Computed values

Fe2NiTe2, Ga incorporated on the Fe sublattice (Ga_Fe) in a sheet, 1 in every 8 substituted by DFT-PBEsol => lattice constant a 4.598 Å, lattice constant b 5.975 Å, height between the outermost atoms 3.810 Å, mean distance from the doped site to its nearest neighbour 2.363 Å, change in area per atom 1.698 %
hexagonal La2PdCuGe2 (P-6m2, No. 187), neutral Cu vacancy (V_Cu), 24-site supercell, all Δμ = 0 relative to the elemental phases by DFT-HSE06 (remark: doubtful: it includes the strain energy of another functional's geometry) => defect formation energy 1.24 eV
cubic CaPtPdIn (F-43m, No. 216), Hf incorporated on the Ca sublattice (Hf_Ca), 1 in every 8 substituted by DFT-HSE06 => density of states within about 0.4 eV of the Fermi level 0.385 states/eV per atom
AuCu3-type YTl3, neutral Y vacancy (V_Y), 32-atom simulation cell, Tl-rich chemical potentials by WC (remark: doubtful: it includes the strain energy of another functional's geometry) => defect formation energy 1.06 eV
trigonal Hf3S5Te (P31m, No. 157), 2D form, 1L nanosheet by r²SCAN+D3(BJ) => theoretical band gap 1.24 eV
orthorhombic LaFe2PN (Cmcm, No. 63) by DFT-PBEsol => elastic Debye temperature 515.0 K
tetragonal AcOBr (actinium oxybromide) (P4/nmm, No. 129), Se incorporated on the Br sublattice (Se_Br), 25% Se doping by optB86b-vdW => net spin moment of the cell 1 μB, largest spin moment on one atom 0.400 μB
In4GaTe3Se2 (R-3m) by DFT-PBEsol (remark: doubtful) => density of states within about 0.2 eV of the Fermi level 0.460 states/eV per atom
orthorhombic Cd2HgTe3 (Cmc21, No. 36), (100) surface, d_slab = 13.8 Å by r²SCAN+rVV10 => surface energy 0.33 J/m²
orthorhombic In3NP2 (Cmc21, No. 36), (110) surface, d_slab = 7.7 Å by N12 => theoretical smallest direct gap 1.192 eV
ZrTiSeTe3 (Pm), In substituting for Ti, 1 in 4 by rVV10 => density of states within about 0.4 eV of the Fermi level 0.400 states/eV per atom
tetragonal Mg2SnSiN4 (I-42m, No. 121), In incorporated on the Si sublattice (In_Si), 1 in every 5 substituted by DFT-r2SCAN => substitution energy 5.22 eV
monoclinic Hf2SnSSe5 (Cm, No. 8) by SCAN+rVV10 => theoretical band gap 0.42 eV
orthorhombic Al4P3As (Pmm2, No. 25), neutral As-on-P antisite (As_P) (site 1 of 2), 32-site supercell, all Δμ = 0 relative to the elemental phases by r²SCAN+D4 (remark: doubtful: it includes the strain energy of another functional's geometry) => defect formation energy 0.24 eV
orthorhombic TiMoNi2Al4 (Pmm2, No. 25), neutral Mo vacancy (V_Mo), simulation box of 32 atoms by DFT-PBEsol => density of states within about 0.4 eV of the Fermi level 0.676 states/eV per atom, spin polarisation near the Fermi level 2.34 %, net spin moment of the cell 0.941 μB, largest spin moment on one atom 0.129 μB
WPd2Au2 (Cm) by EAM (force field) => volume 16.5 Å³ per atom
triclinic SbBO3 (P-1, No. 2), 2D form, 4 ML by rVV10 => electron affinity 2.93 eV
monoclinic Mg3La4Co2 (P2/m, No. 10), neutral La vacancy (V_La) (15-fold site), 36-site supercell, all Δμ = 0 relative to the elemental phases by DFT-PBEsol => defect formation energy 2.36 eV
ZrCoGe (Pnma), (010) surface, 7.8 Å film by DFT-HSE06 (remark: doubtful: it includes the strain energy of another functional's geometry) => surface energy 2.36 J/m²
monoclinic CdAl4SbP3Se (Pm, No. 6) by DFT-HSE06 => volume 23.4 Å³ per atom
In5Al3P7As (R3m), Sb substituting for P (site 6 of 7), 1 in 28 by DFT-HSE06 => theoretical widest gap near the Fermi level 1.301 eV, theoretical gap between filled and empty levels 1.301 eV
VNbO4 (Pbcn), (010) surface, 17.2 Å film by DFT-r2SCAN (remark: doubtful: the cells may differ in a second way, such as a distortion that only some of them made, so their differences needn't come from the stated change) => surface energy 1.69 J/m²
monoclinic BaSrRhO3 (C2/m, No. 12) by DFT-PBEsol => volume 15.7 Å³ per atom
NiRe2O8 (P-3m1), sheet, 2 layers by DFT-HSE06 => ionization potential 9.52 eV